Simulation summary

Stillinger-Weber (force field) gives ZnHg2STe2 (#156) a bulk modulus B of 51 GPa.
MACE-MPA-0 (machine-learned potential) gives Pt3Rh2V3 (#6) a bulk modulus B of 222 GPa.
MACE-MPA-0 (machine-learned potential) predicts that WNb2SiGe (#26) has a bulk modulus B of 212 GPa.
GGA-PBEsol gives Cu2GeTe3 (Cm) a bulk modulus B of 58 GPa.
MACE-MPA-0 (machine-learned potential) gives GdNi4Ge (Cmmm) a bulk modulus B of 150 GPa.
PET-OMat-S (machine-learned potential) gives Sn3In2AlIr4 (#10) a bulk modulus B of 133 GPa.
GGA-PBEsol gives Ta2MgSe2S2 (#58) a bulk modulus B of 85 GPa.
r²SCAN gives TiAuAl (F-43m) a bulk modulus B of 131 GPa.
PET-OMat-S (machine-learned potential) gives V2ZrTa3Hf3 (#146) a bulk modulus B of 127 GPa.
SevenNet-0 (machine-learned potential) gives MnPt4CoNi3 (Imm2) a bulk modulus B of 205 GPa.
PET-OMat-S (machine-learned potential) predicts that Co2Fe7WVTi (#8) has a bulk modulus B of 114 GPa.
r²SCAN predicts that Hg3CdS2Te2 (#38) has a bulk modulus B of 48 GPa.
PET-OMat-S (machine-learned potential) gives MnFe7B8 (Cm) a bulk modulus B of 248 GPa.
GGA-PBEsol predicts that RuMo2Nb3 (#65) has a bulk modulus B of 241 GPa.
PET-OMat-S (machine-learned potential) gives Ni4Fe3 (#71) a bulk modulus B of 178 GPa.
GGA-PBEsol predicts that LiNbFeSn (F-43m) has a bulk modulus B of 157 GPa.
SevenNet-l3i5 (machine-learned potential) predicts that La3CeCo2Ni2N2 (Fmmm) has a bulk modulus B of 89 GPa.
PET-OMat-S (machine-learned potential) predicts that Al2Co4Si3Ge (#8) has a bulk modulus B of 161 GPa.
SevenNet-l3i5 (machine-learned potential) gives Zn2AuPd8 (#12) a bulk modulus B of 152 GPa.
PET-OMat-S+D3(BJ) (machine-learned potential) gives ZrSHBr (#160) a bulk modulus B of 44 GPa.
GGA-PBEsol gives V3B2 (Cmcm) a bulk modulus B of 231 GPa.
GGA-PBEsol predicts that Pb3MgS4 (#166) has a bulk modulus B of 64 GPa.
GGA-PBEsol predicts that Zr3Ni2Ge4 (#12) has a bulk modulus B of 148 GPa.
PET-OMAD-S (machine-learned potential) gives Pt2CuTi3 (#123) a bulk modulus B of 167 GPa.